Task: estimate the LAK ΔSCF on r2SCAN geometries result for a Ga atom (neighbours O at 1.84, 1.87 and 1.89 Å; H at 1.52 Å; nearest metal Zn at 2.97 Å; 1.52 Å from the defect) at an O vacancy holding one H (charge -1; as H on metal; the missing O was bonded to 1 In, 1 Ga and 2 Zn; nearest metals Ga at 1.2 Å, Ga at 1.7 Å, Ga at 2.8 Å, Zn at 3.0 Å and In at 3.3 Å) in amorphous InGaZnO4 (cooled at 3 K/ps) (remark: not checked against measurements; a learned potential made the glass; it may ionize in a larger cell; metals trap two of the electrons, and in HSE06 such forms are almost never as stable as charge +1; without the cell's charged background, about 0.2 eV higher per unit of positive charge).
Answer: E<sub>B</sub>(Ga 2p) − ⟨E<sub>B</sub>(Ga 2p, defect-free film)⟩ 0.00 eV

Q: What does optB88-vdW//rev-vdW-DF2 give for the reaction Cu(hfac)(vtms)* + O* → Cu(CF3C(O)CC(CF3)O)(vtms)* + OH* on Cu(111) (hfac: hexafluoroacetylacetonate, vtms: vinyltrimethylsilane, SiC5H12) (remark: the same calculation in rev-vdW-DF2 missed its lab check)?
A: The reaction barrier referenced to the separately adsorbed reactants is 1.46 eV.

Q: What does ωB97M-V/C-PCM//B3LYP-D4 give for the aqueous oxidation of the Si-Si bond of SiH-Si at a corner of a ten-atom cage cut from silicon and capped with H, as on a (111) face (a cluster model of silicon) by peracetic acid (3 further explicit waters, etchant at 1 mol/L, one-step oxidation) (remark: this method missed its lab check)?
A: The free energy of the pre-reaction complex with respect to the isolated reactants at 25 °C is 33.9 kJ/mol, the Gibbs energy of the transition state relative to the separated reactants (2 Si-O bonds form, Si-Si breaks, O-O breaks and H transfer, 25 °C) is 140.1 kJ/mol and the Gibbs energy ΔG of the post-reactive complex relative to the reactants at infinite separation (25 °C) is -436.3 kJ/mol.

Task: estimate the LDA result for vacancy-compensated Ca-doped Hf<sub>0.5</sub>Zr<sub>0.5</sub>O<sub>2</sub> in the antipolar Pbca structure, 3.12% Ca on cation sites, 1.56% V_O on O sites (clamped to the polar phase's (111) plane at +1% biaxial strain, in its own lowest orientation, one quasi-random Zr16Hf15CaO63 cell) (remark: not checked against measurements).
Answer: relative energy (polar Pca2_1 film = 0) -8.5 meV per formula unit